First-principles data

Calculations on BaAgC2 (P4/mmm) with WC yield a N(E) within ~0.2 eV of E_F of 0.960 states/eV per atom, an elastic stiffness coefficient c11 of 172.5 GPa, an elastic stiffness coefficient c12 of 74.60 GPa, an elastic stiffness coefficient c13 of 38.47 GPa, an elastic stiffness coefficient c33 of 94.74 GPa and an elastic stiffness coefficient c44 of 28.70 GPa.
With GW (G0W0@r2SCAN), we obtain for K4P2PtS8 (P-1) a computed E_g^dir of 4.022 eV.
Calculations on LaCoP (I41md) (-0.8% biaxial strain in the (001) plane) with DFT (r2SCAN) (remark: without LO-TO splitting) yield a highest phonon wavenumber at q = 0 (without LO–TO splitting) of 308 1/cm.
With DFT (LDA), we obtain for NbPd2V (P4/mmm) a N(E) within ~0.2 eV of E_F of 0.899 states/eV per atom.